First-principles data

Within harmonic transition-state theory on optB88-vdW//rev-vdW-DF2, the reaction Rh(EtCp)(chd)* → Rh(cyclo[CH2CHCHCHCHCH])(EtCp)* + H* on Rh(211) precovered with 7.9 NH per nm² (1.78 nm² cell, chd: 1,3-cyclohexadiene) (remark: the same calculation in rev-vdW-DF2 missed its lab check on clean surfaces' barriers; may be too fast, as any rise to the separated fragments isn't counted) is found to have a lg(k_fwd/s⁻¹) at 200 °C of -2.6, a lg(k_fwd/s⁻¹) at 300 °C of 0.1, a lg(k_fwd/s⁻¹) at 400 °C of 1.9 and a common logarithm of the reaction probability per surface collision from the gas phase at 300 °C, layer blocking not included of -7.7.
Within harmonic transition-state theory on RPBE//rev-vdW-DF2, dissociation of adsorbed CN into C* and N* on Ir(100) is found to have a lg(k_fwd/s⁻¹) at 200 °C of -2.9, a lg(k_fwd/s⁻¹) at 300 °C of -0.1, a lg(k_fwd/s⁻¹) at 400 °C of 1.8 and a log₁₀(k_−1/s⁻¹), reverse step, per site with θ = 1 for each reacting adsorbate, T = 300 °C of -1.0.